Q: What does r²SCAN+rVV10 on rev-vdW-DF2 geometries give for an ordered monolayer of the carboxylic acid C11H5F17O2 (R-COOH → RCOO* + H*, R = 1H,1H,2H,2H-perfluorodecyl, H* on a surface anion) on bare m-HfO2(001) surface (remark: this kind of calculation missed its lab check; at one density or more, includes a rearrangement of the surface)?
A: The molecular areal density of lowest energy per molecule (candidates 1.9, 2.53 and 3.79) is 1.90 molecules/nm².

Task: estimate the optB88-vdW on rev-vdW-DF2 geometries result for an ordered monolayer of the phosphonic acid C10H6F17O3P (R-PO(OH)2 → RPO3* + H2, R = 1H,1H,2H,2H-perfluorodecyl) on pristine Ru(0001) (remark: this kind of calculation missed its lab check).
Answer: molecular areal density of lowest energy per molecule (candidates 2.27, 2.65 and 3.17) 3.17 molecules/nm²

Task: estimate the rev-vdW-DF2 result for an ordered monolayer of the thiol C10H5F17S (R-SH → RS* + H*, R = 1H,1H,2H,2H-perfluorodecyl, H* on a surface anion) on bare Cu2O(111) (remark: this kind of calculation missed its lab check; a non-stoichiometric surface may be more stable; at one density or more, includes a rearrangement of the surface).
Answer: molecular areal density of lowest energy per molecule (candidates 1.61, 2.15 and 3.23) 2.15 molecules/nm²

Task: estimate the BEEF-vdW on rev-vdW-DF2 geometries result for an ordered monolayer of the thiol C8H18S (R-SH → RS* + ½ H2, R = octyl) on pristine Mo(110) (remark: this kind of calculation missed its lab check).
Answer: molecular areal density of lowest energy per molecule (candidates 3.58, 4.09 and 4.77) 3.58 molecules/nm²

Q: What does optB88-vdW on rev-vdW-DF2 geometries give for an ordered monolayer of the phosphonic acid C8H19O3P (R-PO(OH)2 → RPO3H* + ½ H2, R = octyl) on bare Cu(111) (remark: this kind of calculation missed its lab check)?
A: The molecular areal density of lowest energy per molecule (candidates 3.64, 4.55 and 5.21) is 4.55 molecules/nm².

Q: What does r²SCAN+rVV10 on rev-vdW-DF2 geometries give for an ordered monolayer of the carboxylic acid C3H6O2 (R-COOH → RCOO* + H*, R = ethyl, H* on a surface anion) on bare m-ZrO2(-111) surface (remark: this kind of calculation missed its lab check)?
A: The molecular surface concentration (2.25 or 4.51, whichever has the lower energy per molecule) is 2.25 molecules/nm².

Task: estimate the rev-vdW-DF2 result for an ordered monolayer of the thiol C6H6S (R-SH → RS* + H*, R = phenyl, H* on a surface anion) on bare anatase TiO2(101) (remark: this kind of calculation missed its lab check; at one density or more, protons moved, so the layer isn't quite the equation's product).
Answer: molecular areal density of lowest energy per molecule (candidates 2.58, 3.45 and 5.17) 2.58 molecules/nm²

Task: estimate the optB88-vdW on rev-vdW-DF2 geometries result for an ordered monolayer of the carboxylic acid C11H5F17O2 (R-COOH → RCOO* + H*, R = 1H,1H,2H,2H-perfluorodecyl, H* on a surface anion) on bare α-Al2O3(0001) (remark: this kind of calculation missed its lab check; at one density or more, includes a rearrangement of the surface; at one density or more, a surface atom has sunk, which raises the work function, and another form may be as low).
Answer: molecular areal density of lowest energy per molecule (candidates 2.04, 2.56 and 3.41) 2.04 molecules/nm²

Task: estimate the rev-vdW-DF2 result for an ordered monolayer of the thiol C7H8S (R-SH → RS* + ½ H2, R = benzyl) on pristine W(110) (remark: this kind of calculation missed its lab check).
Answer: molecular areal density of lowest energy per molecule (candidates 3.54, 4.04 and 4.72) 3.54 molecules/nm²

Q: What does optB88-vdW on rev-vdW-DF2 geometries give for an ordered monolayer of the thiol C18H38S (R-SH → RS* + ½ H2, R = octadecyl) on pristine Ag(111) (remark: this kind of calculation missed its lab check; without the metal adatoms that real thiolates bind)?
A: The molecular areal density of lowest energy per molecule (candidates 3.97, 4.63 and 5.56) is 4.63 molecules/nm².

Q: What does BEEF-vdW on rev-vdW-DF2 geometries give for an ordered monolayer of the phosphonic acid C10H6F17O3P (R-PO(OH)2 → RPO3H* + H*, R = 1H,1H,2H,2H-perfluorodecyl, H* on a surface anion) on bare m-WO3(001) surface (remark: this kind of calculation missed its lab check; at one density or more, protons moved, so the layer isn't quite the equation's product)?
A: The molecular surface concentration (1.84 or 3.69, whichever has the lower energy per molecule) is 1.84 molecules/nm².

Task: estimate the rev-vdW-DF2 result for an ordered monolayer of the amine C18H39N (R-NH2 → RNH2*, R = octadecyl) on pristine Co(0001) (remark: this kind of calculation missed its lab check).
Answer: molecular areal density of lowest energy per molecule (candidates 3.81, 4.76 and 5.44) 4.76 molecules/nm²

Q: What does optB88-vdW on rev-vdW-DF2 geometries give for an ordered monolayer of the thiol C12H10S (R-SH → RS* + ½ H2, R = biphenyl-4-yl) on pristine Au(111) (remark: this kind of calculation missed its lab check; without the metal adatoms that real thiolates bind; without the herringbone reconstruction)?
A: The molecular areal density of lowest energy per molecule (candidates 3.43, 3.92 and 4.58) is 3.43 molecules/nm².

Q: What does rev-vdW-DF2 give for an ordered monolayer of the thiol C10H5F17S (R-SH → RS* + ½ H2, R = 1H,1H,2H,2H-perfluorodecyl) on unfunctionalized TiN(100) (remark: this kind of calculation missed its lab check)?
A: The molecular areal density of lowest energy per molecule (candidates 2.8, 3.2 and 3.74) is 3.20 molecules/nm².

Task: estimate the BEEF-vdW on rev-vdW-DF2 geometries result for an ordered monolayer of the phosphonic acid C4H11O3P (R-PO(OH)2 → RPO3H* + ½ H2, R = butyl) on bare Ta(110) (remark: this kind of calculation missed its lab check; at one density or more, a proton has passed between the heads, so the equation gives their average form).
Answer: molecular areal density of lowest energy per molecule (candidates 3.72, 4.35 and 5.21) 4.35 molecules/nm²